| Formula | Symmetry | Case | Method | Cell volume per atom [Å³/atom] |
|---|---|---|---|---|
| NbMo3 | C2/m | Immm order | DFT (PBEsol) | 15.8 |
| Cd3 Se1 Te2 | Imm2 | (010) plane strained biaxially by -1.5% | bond-order (force field) | 31.2 |
| O2 Pb1 Sn1 | P4mm | - | r²SCAN+D3(BJ) | 18.2 |
| Al1 Cu2 In1 O4 | P-3m1 | - | SevenNet-l3i5 (machine-learned potential) | 12.1 |